{"compound": "monoclinic Zr2CrMn2Fe", "space_group": "C2/m", "method": "MACE-MPA-0 (machine-learned potential)", "energy of formation [eV/atom]": -0.2}
{"compound": "tetragonal Ca2PtH4", "space_group": "I4/mmm", "method": "HSE06", "energy of formation [eV/atom]": -0.7}
{"compound": "monoclinic InGaS2", "space_group": "P21/m", "method": "HSE06", "energy of formation [eV/atom]": -0.6}
{"compound": "tetragonal LaGeAl3", "space_group": "I4mm", "method": "r2SCAN", "energy of formation [eV/atom]": -0.4}
{"compound": "ScInS2", "space_group": "R-3m", "method": "LDA", "energy of formation [eV/atom]": -1.5}
{"compound": "tetragonal CdZnSSe", "space_group": "P-4m2", "method": "r2SCAN+D4", "remark": "doubtful: it includes the strain energy of another functional's geometry", "energy of formation [eV/atom]": -0.8}
{"compound": "rhombohedral GaP3", "space_group": "R-3m", "method": "LDA", "remark": "doubtful: it includes the strain energy of another functional's geometry", "energy of formation [eV/atom]": -0.1}
{"compound": "tetragonal GaAl4As4P", "space_group": "I-4m2", "method": "PBEsol", "energy of formation [eV/atom]": -0.4}
{"compound": "rhombohedral La2CoSn", "space_group": "R3m", "method": "PET-OMat-S (machine-learned potential)", "energy of formation [eV/atom]": -0.3}
{"compound": "rhombohedral Sn2CSi", "space_group": "R3m", "method": "optB86b-vdW", "remark": "doubtful: it includes the strain energy of another functional's geometry", "energy of formation [eV/atom]": 0.5}
{"compound": "BeZnSi2Sb2P2", "space_group": "C2", "method": "r2SCAN", "energy of formation [eV/atom]": -0.1}
{"compound": "rhombohedral Ba3CaSi8", "space_group": "R32", "method": "LDA", "remark": "doubtful: it includes the strain energy of another functional's geometry", "energy of formation [eV/atom]": -0.4}
{"compound": "tetragonal CaAgInSi2", "space_group": "I-4m2", "method": "mBEEF", "energy of formation [eV/atom]": -0.1}
{"compound": "Mg4NbSO4", "space_group": "I4/m", "method": "HSE06", "energy of formation [eV/atom]": -1.9}
{"compound": "tetragonal MgAuZn2", "space_group": "I-4m2", "method": "HSE06", "remark": "doubtful: it includes the strain energy of another functional's geometry", "energy of formation [eV/atom]": -0.2}
{"compound": "Ga7As3Sb4", "space_group": "R3m", "method": "PBEsol", "energy of formation [eV/atom]": -0.2}